{"compound": "MgGa2", "space_group": "P63/mmc", "method": "r2SCAN", "shear modulus μ [GPa]": 16, "modulus of elasticity [GPa]": 45}
{"compound": "C14H9N2Cl", "space_group": "No. 4", "method": "G0W0 with the Bethe-Salpeter equation (from r2SCAN)", "remark": "estimated for the indirect exciton, with the direct one at 2.83 eV", "calculated G0W0+BSE optical gap [eV]": 2.74}
{"compound": "VCo2Pd", "space_group": "No. 166", "method": "r2SCAN", "cell volume per atom [A^3/atom]": 12.3}
{"compound": "Bi2Sn3Te6", "space_group": "R-3m", "method": "r2SCAN+rVV10", "cell volume per atom [A^3/atom]": 33.2}